Crystal  Symmetry  System  Theory  Remark  Result
sinoite (disilicon dinitride oxide)  -  V_Si center, defect charge -1, electron spin 1/2, point symmetry ~C1  PBEsol on HSE06 geometries  this charge is never the stable one  combined contribution of all nitrogen atoms to the net spin magnetisation 0.85 electrons; combined contribution of all oxygen atoms to the net spin magnetisation 0.13 electrons; combined contribution of all silicon atoms to the net spin magnetisation 0.02 electrons
beta-silicon nitride  -  N_i center, 0 charge state, S = 1/2, symmetry close to Cs  DD-PBE0 on HSE06 geometries  -  combined contribution of all nitrogen atoms to the net spin magnetisation 0.94 electrons; combined contribution of all silicon atoms to the net spin magnetisation 0.06 electrons
wurtzite zinc(II) oxide  -  N_O center, 0 charge state, S = 1/2, symmetry close to Cs  DD-PBE0 on HSE06 geometries  its structure isn't quite that of the measured centre  combined contribution of all nitrogen atoms to the net spin magnetisation 0.69 electrons; combined contribution of all oxygen atoms to the net spin magnetisation 0.17 electrons; combined contribution of all zinc atoms to the net spin magnetisation 0.14 electrons
diamond cubic Si  Fd-3m  N on Si's site next to Zn on Si's site, charge 0, spin 1/2, about Cs symmetry  HSE06  -  combined contribution of all nitrogen atoms to the net spin magnetisation 0.01 electrons; combined contribution of all silicon atoms to the net spin magnetisation 0.87 electrons; combined contribution of all zinc atoms to the net spin magnetisation 0.12 electrons
monoclinic ZrO2  P21/c  N on O's site next to a vacancy of O, charge 0, spin 1/2, on the O site with 4 Zr at a mean 2.21 Å and the O site with 3 Zr at a mean 2.09 Å, about C1 symmetry  PBEsol on HSE06 geometries  -  combined contribution of all nitrogen atoms to the net spin magnetisation 0.05 electrons; combined contribution of all oxygen atoms to the net spin magnetisation 0.27 electrons; combined contribution of all zirconium atoms to the net spin magnetisation 0.68 electrons
cubic Y2O3  Ia-3  N on O's site, charge +3, spin 1, about C1 symmetry  DD-PBE0 on HSE06 geometries  this charge is never the stable one  combined contribution of all nitrogen atoms to the net spin magnetisation 1.31 electrons; combined contribution of all oxygen atoms to the net spin magnetisation 0.63 electrons; combined contribution of all yttrium atoms to the net spin magnetisation 0.06 electrons
rutile SnO2  P42/mnm  N on O's site, charge +2, spin 1/2, about C1 symmetry  HSE06  this charge is never the stable one  combined contribution of all nitrogen atoms to the net spin magnetisation 0.80 electrons; combined contribution of all oxygen atoms to the net spin magnetisation 0.20 electrons; combined contribution of all tin atoms to the net spin magnetisation 0.01 electrons